Simulation summary

Task: estimate the DFT (r2SCAN) result for YbSn (P4/mmm, No. 123).
Answer: G 29.7 GPa, Young's modulus 74.7 GPa, Poisson ratio 0.26, volumetric mass density 9.18 g/cm^3, inverse volume compressibility 50.8 GPa and universal anisotropic index 0.09

Q: What does DFT (r2SCAN) give for Ni₄RhPt (P4/mmm, No. 123)?
A: The ε2 at 3 eV excluding the intraband (Drude) term is 11 and the ε2 at 5 eV excluding the intraband (Drude) term is 5.2.

Q: What does r2SCAN+rVV10 give for C₁₄H₁₀FNO₂ (P1̄, No. 2)?
A: The energy above hull (E_hull) is 246 meV per atom, the cohesive energy is 5.31 eV atom⁻¹ and the volumetric mass density is 1.58 g/cm^3.

Task: estimate the DFT (r2SCAN) result for FePd6Sb (P4/mmm).
Answer: mean atomic volume 15.3 A^3/atom